rev-vdW-DF2 predicts that IrCl(CO) adsorbed on Ir(111) (remark: this method missed its lab check) has a formation energy with Ir(s), CH4(g), H2O(g), HCl(g) and H2(g) as reference species of 0.87 eV.
DFT-r2SCAN gives CoSi2 [Fm-3m] (fluorite-type structure, in tension along [111], other stresses relaxed) (remark: the structure may change to another form before the highest stress; past the first instability in r2SCAN) an effective elastic modulus of the slowest sound wave at tensile strain ε = 25% of 33.3 GPa and an effective elastic modulus of the slowest sound wave at tensile strain ε = 30% of 27.4 GPa.
ωB97M-V/C-PCM//B3LYP-D4 with no outer waters gives the aqueous equilibrium [TaO(OH)4(H2O)]⁻ + HF ⇌ [TaF(OH)5]⁻ + H2O (remark: not checked against measurements, and ωB97M-V/SMD's mean absolute error on binding constants is 8.1 log units) a log K at 25 °C of 13.6.
DFT (LDA) predicts that a (100) superlattice of rutile TiO2 and SiO2 (3 and 3 cation planes in turn, stress-free, space group P2/m, the ideal rutile cell's axes, single domain at 0 K and fixed strain) (remark: the same calculation in r2SCAN+rVV10 missed its lab check; undoped rutile TiO2 comes out much too soft) has a Tr(ε_static)/3 of 43.7, a static dielectric constant perpendicular to the layers of 22.1, an εs along a of 22.1, a static dielectric constant along b of 29.5 and a static dielectric constant along c of 79.3.
PW6B95-D3(BJ)//ωB97X-D3(BJ) gives an intermediate complex in the ligand exchange Al(CH3)2Cl + Al(C2H5)3 → Al(C2H5)(CH3)2 + Al(C2H5)2Cl in the gas phase (total spin 0, having both the existing and the new bonds) (remark: not checked against measurements) a H − H(separated reactants) at 298 K of -107.4 kJ mol⁻¹.
transition-state theory on rev-vdW-DF2//r2SCAN+rVV10 gives SiH4 adsorbed on 2×1-reconstructed Si(100) with both atoms of each dimer terminated by one H apiece (slab cell with a surface area of 1.18 nm²) (remark: not checked against measurements) a log10 of the rate constant for non-dissociative desorption in s⁻¹ at 150 °C of 12.7, a log10 of the rate constant for non-dissociative desorption in s⁻¹ at 250 °C of 13.0, a log10 of the rate constant for non-dissociative desorption in s⁻¹ at 350 °C of 13.1 and a log10 of the rate constant for non-dissociative desorption in s⁻¹ at 450 °C of 13.2.
rev-vdW-DF2 predicts that the sublimation Al2(C7H16NO2)2(Me)4(s) → Al2(C7H16NO2)2(Me)4(g) (C7H16NO2 has SMILES COCCNCC(C)(C)[O-]) (molecular crystal, space group P-1, Z = 2 in the primitive cell) (remark: this method missed its lab check on differences between like compounds; this functional's sublimation energies depend on the pseudopotentials) has a vibrationless sublimation energy Δ_subE at 0 K of 153.0 kJ mol⁻¹, an enthalpy of sublimation at 298 K, estimated as the static sublimation energy minus 2RT of 148.1 kJ mol⁻¹, a cohesive energy of the crystal relative to unrelaxed molecules of 159.4 kJ mol⁻¹ and an energy of the gas-phase optimised molecule relative to the isolated molecule in its crystal conformation of -6.3 kJ mol⁻¹.
ωB97M-V/C-PCM//B3LYP-D4 gives the wet-etch step in which aqueous OH⁻ cleaves the Ge-H bond of the Ge cluster model GeH(GeH3)2-H (with 4 extra explicit water molecules and 1 M etchant, via a direct route with no adduct, other than the lowest route identified) (remark: this method missed its lab check; ωB97M-V's barriers for Ge and SiGe are far above those from measured etch rates) a free energy of activation ΔG_act (25 °C, max. rise from reactants or any prior minimum) of 136.1 kJ mol⁻¹.